Calculated properties

Crystal  Space group  System  Method  Remark  Result
beta-Si3N4 (0001) with 6.0 OH and 6.0 NH groups per nm²  -  bis(cyclopentadienyl)dihydridomolybdenum adsorbed, 1.50 nm² surface unit cell  transition-state theory on r²SCAN+rVV10  not checked against measurements; the slab has a lower form  Arrhenius activation energy of molecular desorption (250 °C) 0.74 eV; log10 of the prefactor of molecular desorption in s⁻¹ (250 °C) 17.2; log10 of the rate constant of molecular desorption in s⁻¹ (150 °C) 8.5; log10 of the rate constant of molecular desorption in s⁻¹ (250 °C) 10.2; log10 of the rate constant of molecular desorption in s⁻¹ (350 °C) 11.3; log10 of the rate constant of molecular desorption in s⁻¹ (450 °C) 12.1
zinc-blende Ge0.5Si0.5  -  Mn at an interstitial site (Mn_i)  DD-RSH-CAM  a lower state may be missing; a less sure level; less sure for a partly filled d or f shell; this method missed its lab check  transition level above valence band (+2/+1) 0.73 eV; transition level below conduction band (+2/+1) 0.28 eV
fluorine interstitial (F_i) in a-In-Ga-Zn-O with In:Ga:Zn = 1:3:2  -  fluoride site at q = -1, bond lengths F–Ga 1.91 Å and F–Zn 2.16 Å, E_F at the CBM, referenced to ½F2  DFT-HSE06  a learned potential made the glass; not checked against measurements; one site in one model  formation energy (charge -1) -3.57 eV
single MoS2 sheet  -  one impact of a neutral 35 eV Ar atom, incident perpendicular to a 0 K slab, targeted 0.1 Å from the middle of the widest opening between the top atoms, undeflected path passing 1.73 Å from one top S atom and 1.87 Å from another, depths positive below and negative above the uppermost host atom  r²SCAN molecular dynamics  one trajectory, not a mean  kinetic energy of the projectile (at 1 fs) 35.02 eV; kinetic energy of the projectile (at 6 fs) 34.86 eV; kinetic energy of the projectile (at 11 fs) 33.81 eV; kinetic energy of the projectile (at 16.2 fs) 29.96 eV; kinetic energy of the projectile (at 21.9 fs) 21.90 eV; kinetic energy of the projectile (at 28.8 fs) 14.13 eV
oxygen vacancy (V_O) in amorphous indium gallium oxide with In:Ga = 1:1  -  simulation cell of 180 atoms, sample ID 3, Fermi level at the conduction band bottom, energies vs. ½O2  HISS  a learned potential made the glass; not checked against measurements; corrected for the glass's own relaxation  formation energy at the most stable site (charge +2) 2.73 eV
gas-phase dissociative electron attachment e⁻ + BCl(OtBu) → B(OtBu) + Cl⁻  -  -  r²SCAN-D4//ωB97X-D3(BJ)  not checked against measurements  thermochemical threshold energy at 0 K -0.07 eV
gaseous LiCl⁺  -  doublet, cation of: lithium chloride  ωB97X-D3(BJ)  -  zero-point energy 0.021 eV; harmonic wavenumber 331 cm-1
Pt(111) (clean surface)  -  reaction RuCpEt(CO)2 → C9H9O2Ru* + H* (by C-H scission; RuCpEt(CO)2 = dicarbonyl(cyclopentadienyl)(ethyl)ruthenium), cell footprint 1.07 nm², gas pressure set to 10 Pa  transition-state theory on optB88-vdW//r²SCAN+rVV10  r2SCAN+rVV10 missed its lab check on sticking probabilities; assumes that the H is carried off; its electronic state is in doubt; with estimated vibrations  log10 of the net rate per site in s⁻¹, ignoring competing reactions (150 °C) 4.2; log10 of the net rate per site in s⁻¹, ignoring competing reactions (250 °C) 4.2; log10 of the net rate per site in s⁻¹, ignoring competing reactions (350 °C) 4.1; log10 of the net rate per site in s⁻¹, ignoring competing reactions (450 °C) 4.1
clean (001) face of TiSi2 in the C54 structure  -  Si atom (bonded to N and 3 C; one of 2 alike) of intact adsorbed SiMe3(NHSiMe3), surface concentration Γ = 0.64 nm⁻²  PBEsol ΔSCF on r²SCAN+rVV10 geometries  its lab check passed, but had no case like this; the thin slab distorts; the surface is metastable, as it has a lower form; a bond of the surface opens; the hole is probably overscreened in this small cell  core-level Si 2p3/2 binding energy (from the Fermi level, calibrated to one measured line) 101.60 eV; core-level Si 2p3/2 binding-energy shift (relative to the substrate's own line) 2.44 eV
polar Pca2₁ phase of ZrO2 with 6.25 cat.% Sc and F on 3.12% of anion sites  -  σ = 0, Zr30Sc2O62F2 SQS (one configuration), monodomain, direction 1 = longest axis, direction 3 = +P defined from the fluorite structure  DFT-HSE06  not checked against measurements  piezoelectric constant d33 -1.4 pm/V; piezoelectric constant d31 -4.4 pm/V; piezoelectric constant d32 -2.5 pm/V; piezoelectric constant d15 -4.4 pm/V; piezoelectric constant d24 6.5 pm/V; piezoelectric constant d33,f of a clamped film (along c) -3.30 pm/V
monoclinic hafnium oxide  -  Si substitutional on Hf (Si_Hf), charge +1, spin 1/2, about C1 symmetry, nucleus: O with 3 Hf at 2.07 to 2.15 Å, 4.2 Å from the atom with the most spin  r²SCAN on HSE06 geometries  in a test radical the isotropic part was over 25% off the all-electron value  isotropic ¹⁷O hyperfine coupling a -5.15 MHz; axial ¹⁷O hyperfine coupling b (A∥ = a + 2b) -2.66 MHz
amorphous InGaZnO4  -  O atom (bonded to 2 In and 1 Ga; 3.11 Å from the defect) at an O vacancy (charge 0; the missing O was bonded to 3 In and 1 Zn; nearest metals Zn at 1.6 Å, In at 2.0 Å, In at 2.3 Å, In at 2.5 Å and Zn at 3.0 Å)  DFT-r2SCAN  not checked against measurements; a learned potential made the glass; with the core hole its sign may differ  initial-state O 1s binding-energy shift (relative to its element's mean in the defect-free film) 0.15 eV; initial-state O 1s binding-energy shift (relative to the same atom without the defect) 0.25 eV
SiO2(101) (α-cristobalite, single SiOH: 4.9 nm⁻²)  -  C atom (in C7H10HfN; bonded to 3 H and N) of the adsorbed product of the step O-Hf(C5H5)(NMe2)2* → O-Hf(C5H5)(NMeCH2)* + HNMe2 (earlier: HfCp(NMe2)3 binds at O-H and loses NMe2 as HNMe2), surface concentration Γ = 0.61 nm⁻²  PBEsol ΔSCF on r²SCAN+rVV10 geometries  not checked against measurements; the product may have lower forms  core-level C 1s binding-energy shift (relative to C bonded to 3 H and N in gaseous HfCp(NMe2)3) -0.36 eV
the gas-phase reaction InMe2(hmds) → InMe2 + hmds  -  hmds: bis(trimethylsilyl)amido  ωB97M(2)//PBE0-D3(BJ)  not checked against measurements  bond dissociation enthalpy at 298 K 359.7 kJ/mol
tungsten at a Σ3 (110) twist grain boundary in body-centered cubic molybdenum  -  replacing Mo, 2.37 solute atoms per nm²  PBEsol + Landauer transport  the same calculation in r2SCAN missed its lab check on pure metals' clean boundaries; the solute hardly binds there; the solute's site lies off the boundary plane; may not be converged  specific resistance added to the clean boundary's 0.005 fΩ m²; specific resistance 0.746 fΩ m²; mean electron reflection probability 47.2 %; Landauer conductance per area 0.6327 ×10¹⁵ S/m²
reaction C2H4* → 2 CH2* on Sc/Si-terminated ScSi(010) (axes c < a < b)  -  -  harmonic transition-state theory on optB88-vdW//rev-vdW-DF2  the same calculation in rev-vdW-DF2 missed its lab check on barriers; the program warned about an electronic state  log10 of the forward rate constant in s⁻¹ (200 °C) -6.1; log10 of the forward rate constant in s⁻¹ (300 °C) -2.7; log10 of the forward rate constant in s⁻¹ (400 °C) -0.4; log10 of the backward rate constant in s⁻¹ (300 °C, per site at unit coverages) 3.3; log10 of the reaction probability per collision from the gas (300 °C) -10.4
H-terminated AlN(0001) apart from the reaction site  -  reaction H2(g) + Cl* → H* + HCl(g) (exchange with a surface group; the molecule's H atom bonds to the surface group's Cl atom, and the rest of the molecule stays on the surface) at a surface Al atom, H coverage of 3/4 monolayer, adjacent Al-H group, surface supercell of 1.00 nm²  r²SCAN+rVV10  -  zero-point correction to the reaction energy (from the separated reactants to the separated products) 0.06 eV
reaction Co(tmeda)* → Co(CH3N(CH3)CH2CHN(CH3)CH3)* + H* on Al/Co-terminated CoAl(110)  -  tmeda: tetramethylethylenediamine  harmonic transition-state theory on rev-vdW-DF2  this method missed its lab check on barriers; the barrier may be too low, as DFT didn't follow the whole path  log10 of the forward rate constant in s⁻¹ (200 °C) 4.1; log10 of the forward rate constant in s⁻¹ (300 °C) 5.7; log10 of the forward rate constant in s⁻¹ (400 °C) 6.9; log10 of the backward rate constant in s⁻¹ (300 °C, per site at unit coverages) 5.5
CoSi  P213  free-standing 1.1 nm thick (100) film, 20 atomic layers, both faces Co/Si-terminated and cut 0.87 Å above the next Co/Si layer, 300 K, current along the less conductive in-plane <100> axis  PBEsol + non-self-consistent spin-orbit coupling on rescaled r²SCAN geometries  not checked against measurements; functionals differ widely on its moments  ballistic conductance per width 4.70 G₀/nm; ballistic conductance per cross-sectional area 0.332 ×10¹⁵ S/m²; ratio to the bulk's ballistic conductance per area 4.47; ratio to the bulk's conductivity (at the same constant relaxation time) 3.68
tetragonal perovskite lead titanate  -  Zn at an interstitial site (Zn_i)  DFT-HSE06  a lower state may be missing; the host's gap is unsure; this method missed its lab check  transition level above valence band (+2/+1) 2.69 eV; transition level below conduction band (+2/+1) 0.46 eV
Si27C18O45H54 supercell representing low-k OSG (SiCOH) with 2 terminal methyls per 3 Si  -  reaction Si-O + H2O → Si-OH + H-O of one molecule with one Si-O bond, one site selected for low final-state energy, d(Si–O) = 1.64 Å, ∠Si–O–Si = 140°, attacked Si with 3 O and 1 C neighbors, leaving O with 2 Si  r²SCAN+rVV10  the glass is a bond-switching model  zero-point correction to the energy of the molecule beside the bond before it reacts (relative to the free gas and the empty glass) 0.07 eV; zero-point correction to the transition-state energy (relative to the free gas and the empty glass) -0.01 eV; zero-point correction to the reaction energy (from the free gas and the empty glass) 0.10 eV
bare Co(0001) slab  -  C atom (in C10H8Co; bonded to H, 2 C and Co; one of 8 alike) of reacted CoCp2 (split into C10H8Co (on Co) and 2 × H (on Co)), surface concentration Γ = 1.19 nm⁻²  r²SCAN ΔSCF on r²SCAN+rVV10 geometries  not checked against measurements; other products may be lower  core-level C 1s binding-energy shift (relative to C bonded to 4 H in gaseous CH4, after adding the adsorbate-free surface's work function) -1.26 eV; initial-state part of the C 1s shift (relative to C bonded to 4 H in gaseous CH4, after adding the adsorbate-free surface's work function) 2.85 eV; final-state (screening) part of the C 1s shift (relative to C bonded to 4 H in gaseous CH4, after adding the adsorbate-free surface's work function) -4.11 eV
amorphous InGaZnO_x (In/Ga/Zn molar ratio 4/1/1)  -  48 In atoms, defect-free, melt-quenched sample 4  LAK on r²SCAN geometries  such values missed their lab check, which had only other elements; a learned potential made the glass  mean size of the quadrupole coupling C_Q of ¹¹⁵In (over all) 193 MHz; mean size of the quadrupole coupling C_Q of ¹¹⁵In (over the 18 bonded to 5 O) 211 MHz; mean size of the quadrupole coupling C_Q of ¹¹⁵In (over the 28 bonded to 6 O) 185 MHz
freestanding (101)-oriented ZrO2 thin film 8 cation layers thick, cut from the ferroelectric orthorhombic Pca2_1 phase  -  polar c axis, 1×2 supercell, 1 OH⁻ adsorbed on the positive surface and as many H⁺ on the negative surface per 74 Å² cell  r²SCAN on r²SCAN+rVV10 geometries  not checked against measurements  energy of the crystal that it was cut from relative to the bulk monoclinic (P21/c) phase 50.0 meV per cation